DFT results

Hf3PbB4 in #187
functional: r2SCAN
density: 12.51 g/cm³
energy above competing phases: 37 meV/atom
cohesive energy: 6.65 eV/atom
states at Fermi level: 0.13 per eV per atom

BeSnAsP in #9
functional: HSE06
volume: 20.9 Å³/atom

ZrTiBi in I4/mmm, (110) surface
functional: r2SCAN+rVV10
surface energy: 1.27 J/m2

Cs6ZrTeF8 in Fm-3m
functional: r2SCAN+rVV10
energy of formation: -3.06 eV/atom

TiTaN2 in #8
functional: r2SCAN
bulk modulus: 286 GPa

Ta2IrAl3 in Pm
functional: r2SCAN
volume: 15.2 Å³/atom

LaYCoAlO6 in Pc, (012) surface, no spin
functional: r2SCAN
remark: may be polar
surface energy: 1.77 J/m2

K2ZnCoO4 in #7
functional: r2SCAN
largest atomic moment: 2.95 μB
magnetisation: 0.00 T
lead of parallel spins over the best other order: -31 meV per magnetic atom

Zn3(BO3)2 in #167, (11-26) face
functional: r2SCAN
surface energy: 0.41 J/m2

Tl2ThTe3 in #12
functional: r2SCAN+rVV10
bulk modulus: 31 GPa

Cu2AlBS4 in #82
functional: r2SCAN
energy of formation: -0.70 eV/atom

Y2CdSe4 in #36
functional: r2SCAN+rVV10
density: 5.68 g/cm³
energy above competing phases: 35 meV/atom
cohesive energy: 4.71 eV/atom

NaAlSi2As4 in #82
functional: r2SCAN
energy of formation: -0.22 eV/atom

Mg4Ni3Ga2O10 in P-1
functional: HSE06
energy of formation: -2.14 eV/atom

Mn2CoGe in P4/nmm
functional: r2SCAN
volume: 12.7 Å³/atom

Zr3N4 in #11
functional: r2SCAN
net moment: 0.00 μB/atom